We ran r2SCAN on Th2P2Te (Pnma) and found that its formation energy per atom is -1.51 eV atom⁻¹. We ran r2SCAN+rVV10 on GaAlS$_{2}$ (C2/c, monoclinic) and found that its formation energy per atom is -0.81 eV atom⁻¹. When Ca$_{5}$Tb$_{4}$Ge$_{10}$ (Amm2, orthorhombic) is calculated with r2SCAN, the formation energy per atom is -0.79 eV atom⁻¹. When HgIn$_{4}$Ge$_{4}$Si$_{5}$As$_{6}$ (Cc, monoclinic) is calculated with r2SCAN, the formation energy per atom is -0.09 eV atom⁻¹.